Calculated properties

When the band of the rock of CH3 bonded to Si (the highest in wavenumber of 4 such; 2 modes per cell) at the reacting site after the step N-H* + SiMe3(NMe2) → N-SiMe2(NMe2)* + CH4 on β-phase Si3N4 (0001) surface with areal densities of 6.0 NH2/nm² and 6.0 NH/nm² (supercell cross-section 1.5 nm²) is calculated with r2SCAN+rVV10 (remark: such values missed their lab check in r2SCAN+rVV10; the product may have lower forms), the harmonic wave number of the lowest-energy mode in the band is 843 cm⁻¹ and the harmonic wavenumber of the highest mode in the band is 855 cm⁻¹. We ran HSE on Ni substitutional at the Se site of freestanding single-layer 2H-MoSe2 (remark: such sites, shapes and spins missed their lab check) and found that its overall spin moment when the charge is +1 is 1 Bohr magnetons, its nearest-neighbour Ni–Mo distance in charge state +1 is 2.62 angstrom, its Bader charge of Ni for the defect in charge state +1 is 0.17 e, its nearest-neighbour Ni–Mo distance in charge state 0 is 2.54 angstrom, its Bader charge of Ni for the defect in charge state 0 is 0.09 e and its nearest-neighbour Ni–Mo distance in charge state -1 is 2.59 angstrom. We ran DD-PBE0 on a substitutional nitrogen impurity (N_O) in an amorphous oxide of In and Ga in the atomic ratio 1:2 (at an O site originally bonded to Ga at 1.79 Å, Ga at 1.83 Å) (remark: a learned potential made the glass; not checked against measurements, and a related check on crystals missed; one site in one model) and found that its reaction energy ΔE for V_O (charge 0) + ½N2 → filled site (charge -1) with E_F at the conduction band minimum (negative if favourable) is 0.29 eV and its reaction energy ΔE for V_O (charge +2) + ½N2 → filled site (charge -1) with E_F at the conduction band minimum (negative if favourable) is -3.04 eV. When an ordered monolayer of the aminosilane C10H17NSi (O-H* + R-SiMe2(NMe2) → O-SiMe2R* + HNMe2, R = phenyl) on (0001)-oriented α-Al2O3 with a hydroxylated surface (15.3 bridging OH sites/nm²) (Γ = 3.41 molecules nm⁻², 2/cell) is calculated with optB88-vdW on rev-vdW-DF2 geometries (remark: this kind of calculation missed its lab check; such changes were mostly too negative; includes a rearrangement of the surface), the coating-induced vacuum level shift without band bending is 1.05 eV. When an O vacancy holding one H (charge 0; as H on metal; the missing O was bonded to 1 In and 3 Ga; nearest metals Ga at 1.9 Å, Ga at 2.1 Å, In at 2.3 Å, Ga at 2.3 Å and In at 3.5 Å) in non-crystalline In-Ga oxide of metal composition In:Ga = 1:5 is calculated with r²SCAN (remark: not checked against measurements; a learned potential made the glass; it may ionize in a larger cell; this form is never the stable one in HSE06), the square root of the second central moment of the full EPR spectrum due to In, Ga and H hyperfine interactions is 131.3 mT, the RMS field spread σ_B of the whole In, Ga and H EPR hyperfine pattern about its center of gravity (largest single-nucleus contribution excluded) is 13.6 mT and the fractional spin participation ratio in a supercell of approximately 180 atoms is 0.027. When an O atom (neighbours Zn at 1.85 Å (which has 4 O), In at 2.01 Å (5 O), In at 2.08 Å (5 O)) in amorphous InGaZnO4 (defect-free, quenched sample 4, 1 eV broadening, energy scale calibrated to ZnO's measured peak) is calculated with r2SCAN with a full core hole (remark: not checked against measurements; a learned potential made the glass), the O K-edge absorption cross section at the 1st of 3 peaks is 0.92 Mb, the maximum cross-section σ_max of O K-edge absorption peak 2 of 3 is 0.67 Mb and the σ_abs at the 3rd of 3 O K-edge peaks is 0.50 Mb. We ran ωB97M-V/C-PCM//B3LYP-D4 on the aqueous conversion of SiF(NH2)2(NHSiH3) and H2SO4 into SiH3(NH2) and SiF(NH2)2(OS(O)2(OH)) (undissociated solutes at 1 mol L⁻¹ in pure water, no explicit solvent molecules) (remark: checked against only a few measurements) and found that its Gibbs free energy of reaction at 25 °C is -73.6 kJ/mol. We ran ωB97M-V//r2SCAN+rVV10 on the reaction Al* + 3 F* + pyridine(g) → AlF3(py)(g) (py = pyridine) at the added Al atom (originally bonded to 5 F) on AlF3/α-AlF3(01-12) with one AlF3 unit added (1.92 nm^2 surface supercell) (remark: not checked against measurements) and found that its ΔE_rxn per atom removed (overall reaction) is 1.39 eV. We ran HSE on isolated antimony adatom on an unsupported 2H-WS2 monolayer (remark: such values missed their lab check) and found that its trap level E_t − E_v (+/0) is 0.53 eV, its trap depth E_c − E_t (+/0) is 1.83 eV and its defect level ε(+1/0) with respect to the vacuum level is -5.58 eV. When an O atom (bonded to 2 In, 1 Ga and 1 Zn; 3.02 Å from the defect) at an O vacancy (charge 0; the missing O was bonded to 1 In, 2 Ga and 1 Zn; nearest metals Ga at 1.5 Å, In at 1.9 Å, Zn at 2.0 Å, Ga at 2.4 Å and In at 3.2 Å) in amorphous indium gallium zinc oxide with an atomic ratio of In:Ga:Zn = 2:1:3 is calculated with LAK on r2SCAN geometries (remark: such values missed their lab check; a learned potential made the glass), the ¹⁷O NMR quadrupolar coupling parameter C_Q is 2.59 MHz. We ran r2SCAN+rVV10//rev-vdW-DF2 on Si3H8(ads) → SiH3SiH2(ads) + SiH3(ads) on C54-phase TiSi2(111) with Si termination (remark: the same calculation in rev-vdW-DF2 missed its lab check; an earlier saddle may be higher; it probably has a faster way to split) and found that its activation energy (E_a) relative to the adsorbed reactant state is 0.34 eV and its E_TS relative to the gas-phase reactant is -0.48 eV. We ran HSE06 on r2SCAN+rVV10 geometries on h-BN-like Al0.67Sc0.33N with 2.08% La substitution on the cation sublattice, layers constrained to be planar (zero stress, one Al31Sc16LaN48 special quasirandom structure (SQS)) (remark: not checked against measurements) and found that its VBO vs. wurtzite phase, anion-site alignment is 1.25 eV and its conduction band minimum relative to that of the wurtzite phase, anion-aligned is -0.67 eV. We ran HSE on C on O's site next to interstitial H in α-quartz SiO2 (P3221) (in its lowest form at each charge) (remark: not checked against measurements) and found that its relaxation volume in charge state 0 is 10.6 Å³. When Ge–O bond scission in Ge(OH)3-OGe(OH)3, a molecular model of GeO2, via acidic hydrolysis with H3O⁺ in water (associative attack at 1 molar etchant, with 3 more water molecules included explicitly) is calculated with B3LYP-D4/C-PCM (remark: this method missed its lab check; probably too high, as the hydronium must stay beside the bond), the increase in Gibbs energy at 25 °C across the pair of points setting the barrier in ωB97M-V is 51.5 kJ/mol. We ran GGA-PBEsol on polar orthorhombic Hf0.5Zr0.5O2 (space group 29) with cation-site Al at 6.25% and compensating O vacancies on 1.56% of the O sublattice ((001)-oriented film at +2% biaxial strain, single Hf15Zr15Al2O63 special quasirandom structure) (remark: not checked against measurements) and found that its average clamped static dielectric constant is 28.5, its clamped out-of-plane dielectric constant of the film (static) is 30.7, its mean high-frequency relative permittivity is 5.19, its static dielectric tensor component ε_11 at fixed strain, with 1 along the long axis a is 22.3, its static relative permittivity ε_r along the b axis at constant strain is 32.5 and its static dielectric constant along the polar c axis at fixed strain is 30.7. We ran r2SCAN + Kubo-Greenwood on PBEsol geometries on randomly placed Ru vacancies in ruthenium monoaluminide (Pm-3m, No. 221) (12% of Ru sites, equivalent to 6.1 per 100 total lattice sites, no thermal vibrations, isotropic average) (remark: not checked against measurements) and found that its residual electrical resistivity is 41.8 μΩ·cm and its specific residual resistivity of the defects ρ_0/c is 6.8 μΩ cm per % of sites. We ran rev-vdW-DF2 on Cl absorbed interstitially just under the (111) surface of Cu (2.0 chlorine atoms per nm², in the most stable of the sites lying 2.15 to 4.3 Å under the surface) (remark: this method missed its lab check on pure metals; a whole plane shifted sideways, so it may depend on the slab's size; metastable, as a structure with a displaced host atom lies lower) and found that its energy of absorption per Cl atom from HCl gas, releasing ½ H2 gas (negative for exothermic uptake) is 3.61 eV and its relative energy vs. surface Cl is 4.75 eV. When Y on Rh's site in Rh (Fm-3m) is calculated with LAK + defect scattering theory, the dilute-limit defect resistivity per at.% is 3.13 μΩ cm per at.%. When wurtzite Al0.741Zn0.130Hf0.130N, 180° domain wall, (10-10) wall plane (zigzag IDB*, single disorder realization, 216 sites) is calculated with PBEsol on r2SCAN+rVV10 geometries (remark: not checked against measurements), the DW energy is 177 mJ/m² and the mean energy barrier for one-step propagation of a planar domain wall is 331 mJ/m². When the reaction PH2* → PH* + H* (decomposition of an adsorbed fragment; the group's H moves to a surface As atom that is three or more bonds from its site, and its P atom bonds to a surface Ga atom that is two bonds from its site) at a threefold atom at the trench's edge and the dimer atom that it bears (Ga-PH2 and As-H) on otherwise adsorbate-free β2(2×4) GaAs(001) (periodic surface cell, 2.55 nm²) is calculated with ωB97M-V//r2SCAN+rVV10 (remark: not checked against measurements), the reaction energy is 0.89 eV. When dimerized Si0.5Ge0.5(100) (2×1) with one H at each end of every dimer, after O adsorption at an areal density of 6.5 atoms per nm² (1.23 nm^2 surface supercell) is calculated with r2SCAN+rVV10 (remark: a rebuilt layer, which a real surface needn't reach; one random arrangement of the alloy; this method missed its lab check on level shifts), the ΔE_vac vs. the unmodified surface (referenced to the potential deep in the slab) is 0.26 eV. We ran ωB97M-V//ωB97X-D3(BJ) on the gas-phase reaction TaI3⁻ → TaI2 + I⁻ (remark: not checked against measurements; a ground state's spin is unsure) and found that its reaction energy for dissociation at 0 K is 2.41 eV. When a free-standing (011) film of 8 cation layers cut from polar orthorhombic (Pca21) ZrO2 (polar axis c, 1×2 cell, with 1 × (OH⁻ added on the positive face and H⁺ added on the negative face) per 76 Å² cell) is calculated with r2SCAN+rVV10 (remark: not checked against measurements), the mean Bader charge of the cations in cation layer 7 from the face the polarization points toward is 2.67 e and the mean Bader charge of the cations in cation layer 8 from the face the polarization points toward is 2.62 e. When a free-standing 3.07 nm thick (111) film of CoSi2 (Fm-3m) (30 atomic layers, both faces Si-terminated and cut 0.77 Å above the next Co layer, with 8.2 O atoms/nm² adsorbed in an ordered layer on the top face, 300 K, current along [10-1], by projection on atomic spheres) is calculated with r²SCAN, the relative contribution of atomic layer 18 from the top (silicon) to the ballistic conductance is 0.9 %, the relative contribution of atomic layer 19 from the top (silicon) to the ballistic conductance is 0.9 %, the relative contribution of atomic layer 20 from the top (cobalt) to the ballistic conductance is 7.0 %, the relative contribution of atomic layer 21 from the top (silicon) to the ballistic conductance is 1.0 %, the relative contribution of atomic layer 22 from the top (silicon) to the ballistic conductance is 0.9 % and the relative contribution of atomic layer 23 from the top (cobalt) to the ballistic conductance is 7.5 %.